Calculated properties

Task: estimate the DFT (r2SCAN) result for LuAuAl in P-62m.
Answer: Re ε_r at 633 nm wavelength -2.1 and imaginary part of the dielectric function at 633 nm 21

Task: estimate the DFT (r2SCAN) result for AlCr₈Nb₂Hf in R3m.
Answer: Re ε_r at 633 nm wavelength 2.7 and imaginary part of the dielectric function at 633 nm 42

Q: What does DFT (r2SCAN) give for Pt5Cu2Au in Pbam?
A: The Re ε_r at 633 nm wavelength is -16 and the imaginary part of the dielectric function at 633 nm is 21.

Task: estimate the DFT (r2SCAN) result for Al₈Pd₄La in I4/mmm.
Answer: Re ε_r at 633 nm wavelength -2.9 and imaginary part of the dielectric function at 633 nm 20